First-principles data

wurtzite-type Al₀.₆₇Sc₀.₃₃N with zinc substituted on 4.17% and silicon on 4.17% of the cation sites (fully relaxed, single Al₂₈Sc₁₆Si₂Zn₂N₄₈ SQS) was studied in HSE06 (remark: the same calculation in r2SCAN+rVV10 missed its lab check), where its square of the thickness-mode electromechanical coupling factor kt equals 20.2 %.